{"compound": "monoclinic hafnium oxide", "system": "Cu_i–La_Hf pair, total magnetization (μB): 1 for q = -1, 0 for q = -2", "method": "HISS", "remark": "one charge is never the lowest (negative U); the host also self-traps holes; such values missed their lab check", "luminescence band width at 0 K for capture of a hole by the defect with charge -2 [eV]": 0.52}